Simulation summary

At the r²SCAN level, Ir2Ta [Cmcm, orthorhombic] shows a theoretical density of 20.41 g/cc, an average nearest-neighbor distance ⟨dNN⟩ of 2.718 Å, a lattice parameter a of 8.444 Å, a unit cell dimension b of 4.904 Å, a cell parameter along the c axis of 4.443 Å and an average Ir-site bond length (12 nearest neighbors) of 2.780 Å. According to PBEsol, ordered Ba0.5Sr0.5PtGe3 [Amm2, orthorhombic] ([001] axis strained uniaxially by -0.5%) has a volume of 20.6 Å3/atom. At the LDA level, AgIn3P2Te2 [P-4m2] (remark: without LO-TO splitting) shows a highest optical phonon frequency at Γ of 305 cm-1. At the r²SCAN level, AgNa2Cl3 [Immm, orthorhombic] (+2% isotropic strain within the (001) plane) (remark: without LO-TO splitting) shows a highest optical phonon frequency at Γ of 180 cm-1. At the HSE06 level, Ag2CdSiSe3Te [Cm] (+3% biaxial strain in the (100) plane) shows a lattice parameter a of 8.454 Å, a unit cell dimension b of 8.594 Å, a cell parameter along the c axis of 7.653 Å, a theoretical density of 5.294 g/cc, an average nearest-neighbor distance ⟨dNN⟩ of 2.480 Å and a shortest Ag nearest-neighbour distance of 2.701 Å. According to r²SCAN, Cu2SiS2Te [Imm2] (at 12 GPa) (remark: doubtful) has a one-third of the trace of the high-frequency dielectric tensor of 9.113 and a directionally averaged long-wavelength refractive index of 3.019. At the LAK level, Zr2As [P-62m] (on the lattice of Ti2As) (remark: doubtful: the average over energy may be far from the value at the Fermi level itself, and can even change the other way) shows a DOS near EF (about ±0.2 eV) of 0.551 states/eV per atom. At the PET-OMat-S (machine-learned potential) level, In2Al4N5P [P3m1] shows a minimum optical phonon frequency ω_min at the Γ point (imaginary modes negative) of 50.66 cm-1.